crystal  system  method  remark  result
the gas-phase dissociation CuCp(NCMe) → Cu(NCMe) + Cp  NCMe: acetonitrile  PBE0-D3(BJ)//ωB97X-D3(BJ)  not checked against measurements  BDE at 0 K 3.33 eV
splitting of CCCHO* into co-products HCO* and C2* on the (111) face of molybdenum  -  harmonic transition-state theory on optB88-vdW//rev-vdW-DF2  the same calculation in rev-vdW-DF2 missed its lab check on barriers  log10 kf(200 °C) in s⁻¹ 9.6; log10 kf(300 °C) in s⁻¹ 10.2; log10 kf(400 °C) in s⁻¹ 10.6; log10 kb (s⁻¹ per site, unit coverages) at 300 °C 9.4